Calculated properties

Task: estimate the r²SCAN result for orthorhombic RhPt₂Sb (Cmmm).
Answer: Drude plasma energy ħΩ_p 3.42 eV, rms band velocity at the Fermi level 4.83 ×10⁵ m/s, ρ_0 × λ 21.7 ×10⁻¹⁶ Ω m², minimum plasma frequency 2.71 eV, Drude plasma energy (maximum over directions) 4.05 eV and electrical resistivity times electron mean free path (ρ·λ) for transport along the best axis 17.3 ×10⁻¹⁶ Ω m²

Task: estimate the r²SCAN result for orthorhombic CuY₂P (Amm2).
Answer: Drude plasma energy ħΩ_p 2.99 eV, rms band velocity at the Fermi level 3.82 ×10⁵ m/s, ρ_0 × λ 21.9 ×10⁻¹⁶ Ω m², minimum plasma frequency 1.99 eV, Drude plasma energy (maximum over directions) 3.53 eV and electrical resistivity times electron mean free path (ρ·λ) for transport along the best axis 15.6 ×10⁻¹⁶ Ω m²

Task: estimate the r²SCAN result for Pt9Al2Sb (P4/mmm).
Answer: Drude plasma energy ħΩ_p 2.39 eV, rms band velocity at the Fermi level 2.75 ×10⁵ m/s, ρ_0 × λ 25.7 ×10⁻¹⁶ Ω m², minimum plasma frequency 2.03 eV, Drude plasma energy (maximum over directions) 2.56 eV and electrical resistivity times electron mean free path (ρ·λ) for transport along the best axis 23.5 ×10⁻¹⁶ Ω m²

Q: What does r²SCAN give for tetragonal PdZrHf (I4mm)?
A: The Drude plasma energy ħΩ_p is 4.59 eV, the rms band velocity at the Fermi level is 5.09 ×10⁵ m/s, the ρ_0 × λ is 12.4 ×10⁻¹⁶ Ω m², the minimum plasma frequency is 4.35 eV, the Drude plasma energy (maximum over directions) is 4.70 eV and the electrical resistivity times electron mean free path (ρ·λ) for transport along the best axis is 12.1 ×10⁻¹⁶ Ω m².